1. Au4GeP10 (R3m, #160): r2SCAN (remark: metallic, and in good metals electrons carry most of the heat) Pugh's ratio B/G 2.00, compressional wave velocity 4.74 km/s, S-wave velocity VS 2.60 km/s, average acoustic velocity 2.90 km/s, Debye temp. 323 K, κ_min 0.78 W/(m K)
2. sodium europium chromium oxide NaEuCr2O8 (I-4m2, #119): r2SCAN Pugh's ratio B/G 2.49, compressional wave velocity 5.15 km/s, S-wave velocity VS 2.63 km/s, average acoustic velocity 2.95 km/s, Debye temp. 368 K, κ_min 1.0 W/(m K)
3. BaCr(BO3)2 (P-1, #2): r2SCAN+U Pugh's ratio B/G 2.50, compressional wave velocity 6.08 km/s, S-wave velocity VS 3.10 km/s, average acoustic velocity 3.48 km/s, Debye temp. 454 K, κ_min 1.3 W/(m K)
4. intermetallic CaPdGa2 (Cmcm, #63): r2SCAN (remark: metallic, and in good metals electrons carry most of the heat) Pugh's ratio B/G 2.29, compressional wave velocity 4.14 km/s, S-wave velocity VS 2.18 km/s, average acoustic velocity 2.43 km/s, Debye temp. 272 K, κ_min 0.66 W/(m K)
5. intermetallic LaPtZn (P-62m, #189): r2SCAN (remark: metallic, and in good metals electrons carry most of the heat) Pugh's ratio B/G 3.13, compressional wave velocity 3.56 km/s, S-wave velocity VS 1.69 km/s, average acoustic velocity 1.90 km/s, Debye temp. 202 K, κ_min 0.50 W/(m K)
6. Cr2TeO6 (P42/mnm, #136): r2SCAN+U Pugh's ratio B/G 1.90, compressional wave velocity 8.08 km/s, S-wave velocity VS 4.50 km/s, average acoustic velocity 5.01 km/s, Debye temp. 682 K, κ_min 2.0 W/(m K)
7. intermetallic SrMg2Au4Al (R-3m, #166): r2SCAN (remark: metallic, and in good metals electrons carry most of the heat) Pugh's ratio B/G 2.56, compressional wave velocity 3.29 km/s, S-wave velocity VS 1.67 km/s, average acoustic velocity 1.87 km/s, Debye temp. 203 K, κ_min 0.49 W/(m K)
8. intermetallic Mg4IrPtSn2 (P-6m2, #187): r2SCAN (remark: metallic, and in good metals electrons carry most of the heat) Pugh's ratio B/G 2.01, compressional wave velocity 4.61 km/s, S-wave velocity VS 2.52 km/s, average acoustic velocity 2.81 km/s, Debye temp. 312 K, κ_min 0.75 W/(m K)